DFT results

r2SCAN+rVV10 and r2SCAN run on GeO2N [#6] finished: maximum longitudinal piezoelectric coefficient e_33* = 0.40 C/m², longitudinal d_max = 14.3 pC/N, largest shear piezoelectric strain coefficient = 22.8 pC/N, magnitude of the hydrostatic piezoelectric strain constant = 2.4 pC/N, piezoelectric voltage constant g_33 maximized over crystal orientation = 291 mV m/N, highest thickness coupling coefficient k_t² = 9.4 %